the gas-phase abstraction CuI + SiCl3 → Cu + SiCl3I by ωB97X-D3(BJ) -> Si-I distance (new bond in the second product) 2.39 Å, Si-I Mayer bond order (new bond in the second product) 1.24, Hirshfeld charge on the Si in the second product 0.29 e
elementary reaction MoO2* → MoO* + O* on Si-terminated MoSi2(112) (tetragonal phase) at a preadsorbed Si coverage of 16.9 nm⁻², 1.24 nm² cell by rev-vdW-DF2 (remark: the layer has a lower arrangement that the search missed; the barrier may be far too high, as the path may not begin at the reactant's lowest pose; the saddle has no imaginary mode on a rigid slab; the surface itself rearranges; counts from the reactant's rearranged layer) -> Mo-O distance in the transition state (breaking bond) 2.71 Å, net Bader charge on the adsorbate in the transition state -2.79 e, zero-point correction to the forward barrier -0.01 eV
amorphous In-Ga-Zn oxide (In:Ga:Zn = 2:3:1), O atom (bonded to 2 In, 1 Ga and 1 Zn at 2.01 to 2.19 Å), defect-free, quenched sample 6 by LAK on r²SCAN geometries (remark: such values missed their lab check; a learned potential made the glass; the sign means little, as η is near 1) -> quadrupole coupling C_Q of ¹⁷O -2.69 MHz
amorphous indium-gallium oxide (1:5 In:Ga), O atom (bonded to 3 Ga; 2.85 Å from the defect) at interstitial H (charge -1; as a hydroxyl; nearest metals Ga at 2.6 Å, Ga at 2.6 Å, Ga at 2.8 Å, Ga at 2.8 Å and In at 3.0 Å) by r²SCAN (remark: not checked against measurements; a learned potential made the glass; the structure isn't a minimum in HSE06; metals trap two of the electrons, and in HSE06 such forms are almost never as stable as charge +1; includes a lasting rearrangement of the glass; without the cell's charged background, about 0.2 eV higher per unit of positive charge; with the core hole its sign may differ) -> initial-state O 1s binding-energy shift (relative to its element's mean in the defect-free film) 0.64 eV, initial-state O 1s binding-energy shift (relative to the same atom without the defect) -0.11 eV
3.1 O per nm² adsorbed on Ge(100)-(2×1) with both atoms of every dimer singly capped by Cl, removal of one surface atom as GeO(g), 1.28 nm² cell by HSE06//r²SCAN+rVV10 (remark: not checked against measurements; a rebuilt layer, which a real surface needn't reach; an upper bound) -> removal energy (at the easiest site found, with any ligands taken from the surface) 3.10 eV
amorphous indium-gallium oxide (1:1 In:Ga), O atom (bonded to 2 In and 1 Ga at 1.88 to 2.17 Å), defect-free, quenched sample 8 by r²SCAN with semicore states (remark: such values missed their lab check; a learned potential made the glass) -> quadrupole coupling C_Q of ¹⁷O 5.63 MHz
ferroelectric orthorhombic hafnium oxide, complex of hafnium-site strontium and hafnium-site yttrium, charge 0, spin 1/2, about C1 symmetry, nucleus: O with 2 Hf at 2.10 to 2.12 Å, 1 O at 2.33 Å and 1 Sr at 2.47 Å, with the most spin by HSE06 (remark: a lower, rearranged state exists; the electron may be partly the host's own) -> net p spin on the atom (in its PAW sphere) 0.584 electrons
bulk solid YF3 in Pnma, etch reaction YF3(s) + 3 HBr(g) → YBr3(g) + 3 HF(g) by ωB97M-V//r²SCAN+rVV10 (remark: only r2SCAN+rVV10 has a lab check's verdict) -> overall reaction energy per atom removed 4.81 eV
MFM capacitor at 0 V (ferroelectric: tetragonal P4mm PbZr0.5Ti0.5O3 (001), both electrodes: Cr (001)), 16 cation planes thick, ending in (Zr,Ti)O2 below and PbO above, ordered alloy, bcc Cr strained to fit the film, abrupt single-domain model by RPBE on r²SCAN+rVV10 geometries (remark: not checked against measurements; an energy is sensitive to spin) -> energy difference between the polarities (polarized up minus down) -0.11 J/m²
cubic Sc2O3 in Ia-3, Sn migration by the vacancy mechanism, path: the lowest for long-range travel, on Sc's site, paired with a vacancy of Sc, charge -2 by GGA-PBEsol (remark: a rival form or path lies close; not checked against measurements) -> lowest principal value of the saddle's elastic dipole less the ground state's orientation average (positive if it expands the crystal) -8.5 eV, middle principal value of the saddle's elastic dipole less the ground state's orientation average (positive if it expands the crystal) 0.3 eV, highest principal value of the saddle's elastic dipole less the ground state's orientation average (positive if it expands the crystal) 13.7 eV
α-AlF3 in R-3c, interstitial Ar by r²SCAN with HSE06 band edges (remark: a lower state may be missing; a further charge may be stable) -> lowest stable charge 0.00 e
Ga2O3 (amorphous), O atom (bonded to 3 Ga; 3.05 Å from the defect) at an O vacancy with one H 2.6 Å away (charge -1; as H on metal; the missing O was bonded to 4 Ga; the metals nearest to the vacant site are Ga at 1.5 Å, Ga at 1.8 Å, Ga at 2.3 Å, Ga at 2.3 Å and Ga at 3.3 Å) by HSE06 on r²SCAN geometries (remark: such values missed their lab check; a learned potential made the glass; metals trap two of the electrons) -> quadrupole coupling C_Q of ¹⁷O 5.17 MHz
amorphous In-Ga-Zn oxide (In:Ga:Zn = 10:1:1), O atom (neighbours Zn at 1.86 Å (which has 4 O), In at 2.08 Å (6 O), In at 2.14 Å (4 O); 2.7 Å from the defect) at an O vacancy (charge 0; the missing O was bonded to 2 In, 1 Ga and 1 Zn; nearest metals In at 1.4 Å, Ga at 1.7 Å, In at 2.5 Å, Zn at 2.6 Å and In at 3.5 Å), 1 eV broadening, energy scale calibrated to ZnO's measured peak by r²SCAN with half a core hole (remark: such values missed their lab check; a learned potential made the glass) -> onset of the O K-edge absorption (where the cross-section reaches 0.25 Mb) 531.21 eV, centroid of the O K-edge absorption (over 528 to 548 eV) 538.49 eV, peak energy of the O K-edge absorption (1st of 3 peaks) 533.1 eV, peak energy of the O K-edge absorption (2nd of 3 peaks) 535.2 eV, peak energy of the O K-edge absorption (3rd of 3 peaks) 539.2 eV
HBr adsorbed on TiN(111) with F occupying all sites of the next N layer, coverage 1.08 per nm², intact by r²SCAN+rVV10 (remark: an idealized termination) -> net Bader charge on the adsorbate 0.01 e, work function change on adsorption 0.27 eV
alpha-alumina, aluminum-site osmium, charge -2, spin 1/2, about C1 symmetry, nucleus: O with 4 Al at 1.84 to 2.05 Å, 4.78 Å from the atom with the most spin by DD-PBE0 on HSE06 geometries (remark: this charge is never the stable one) -> isotropic ¹⁷O hyperfine coupling a -9.34 MHz, axial ¹⁷O hyperfine coupling b (A∥ = a + 2b) -1.13 MHz, quadrupole coupling eQVzz/h of ¹⁷O 3.83 MHz, net spin on the atom (in its Voronoi cell) 0.007 electrons
the reaction Rh(C2H4)2(acac)* → Rh(C2H4)2* + acac* on Rh(211) precovered with 11.2 B per nm², 1.78 nm² cell, acac: acetylacetonate by r²SCAN+rVV10//rev-vdW-DF2 (remark: the same calculation in rev-vdW-DF2 missed its lab check on clean surfaces' barriers; the slab's lower magnetic state isn't used) -> activation barrier from the adsorbed reactant 0.49 eV
the reaction cyclo[CH2CHCHCHCHCH]* → C6H6* + H* on Si/Ti-terminated C54-TiSi2(131) (axes a < b < c) by rev-vdW-DF2 (remark: not checked against measurements) -> reaction energy (each species adsorbed separately) -0.40 eV
gaseous AgBr, name: silver monobromide by PBE0-D3(BJ)//ωB97X-D3(BJ) -> adiabatic electron affinity 1.57 eV
low-density non-crystalline InGaZnO4 (mass density 5.53 g/cm³), O atom (of those within 4 Å) whose 1s level changes most at an O vacancy (charge +2) by LAK with a full core hole on r²SCAN geometries (remark: such values missed their lab check; a learned potential made the glass; some sites include a lasting rearrangement of the glass) -> onset of the O K-edge absorption (where the cross-section reaches 0.25 Mb, with 1 eV broadening, calibrated to ZnO's measured peak, mean over 33 sites) 531.69 eV, onset of the O K-edge absorption (where the cross-section reaches 0.25 Mb, with 1 eV broadening, calibrated to ZnO's measured peak, lowest of 33 sites) 530.29 eV, onset of the O K-edge absorption (where the cross-section reaches 0.25 Mb, with 1 eV broadening, calibrated to ZnO's measured peak, highest of 33 sites) 533.13 eV, scatter (1σ) of the onset of the O K-edge absorption (over 33 sites) 0.72 eV, onset of the O K-edge absorption (where the cross-section reaches 0.25 Mb, with 1 eV broadening, calibrated to ZnO's measured peak, mean over the 3 sites where it's bonded to 1 Ga and 3 Zn) 532.30 eV, onset of the O K-edge absorption (where the cross-section reaches 0.25 Mb, with 1 eV broadening, calibrated to ZnO's measured peak, mean over the 5 sites where it's bonded to 2 In and 1 Ga) 531.28 eV
(101) face of α-cristobalite (SiO2) bearing 4.9 single silanols (≡Si–OH) per square nanometre, reaction O-SiH3* + O → O-SiH2* + OH (hydrogen abstraction by a radical; following O-H* + SiH3(NiPr2) → O-SiH3* + HNiPr2; the grafted Si is bonded to one O of the surface), 1.63 nm² cell by r²SCAN+rVV10 (remark: not checked against measurements; no saddle was found) -> activation barrier (from the start of the path) 0.00 eV, overall barrier (largest rise from any state to a later one, desorption included) 0.52 eV
single Pt adatom on clean TiC(100) by RPBE (remark: the same calculation in r2SCAN+rVV10 missed its lab check on metal adatoms) -> adsorption energy from the free atom (negative if bound) -3.934 eV
8-formula-unit perovskite BaZrO3 cell containing 1 La and 1 Li in place of Ba atoms, lowest arrangement found, stress-free, space group Pm by GGA-PBEsol (remark: not checked against measurements) -> lowest zone-center optical phonon (40-atom cell, no LO-TO splitting) 37 cm-1, highest zone-center optical phonon (40-atom cell, no LO-TO splitting) 786 cm-1
gallium phosphide in No. 216, Si_Ga at the Ga core of the 30° Shockley partial dislocation, Burgers vector 1/6⟨112⟩, line along ⟨110⟩, glide plane (111), core structure: glide set, with its core atoms paired along the line, one defect per 15.4 Å of line by HSE06 on r²SCAN geometries (remark: not checked against measurements) -> most stable charge state (at the core, Fermi level at mid-gap) 1 e, most stable charge state (in the bulk, Fermi level at mid-gap) 1 e
amorphous In-Ga-Zn oxide (In:Ga:Zn = 3:2:1), Ga atom (bonded to 4 O; 3.81 Å from the defect) at an O vacancy with one H 2.9 Å away (charge -1; as H on metal; the missing O was bonded to 1 In, 1 Ga and 2 Zn; the metals nearest to the vacant site are Ga at 1.7 Å, In at 1.9 Å, Zn at 2.2 Å, Zn at 2.3 Å and In at 3.6 Å) by LAK on r²SCAN geometries (remark: such values missed their lab check; a learned potential made the glass; it may ionize in a larger cell; metals trap two of the electrons, and in HSE06 such forms are almost never as stable as charge +1; the sign means little, as η is near 1) -> quadrupole coupling C_Q of ⁷¹Ga -11.5 MHz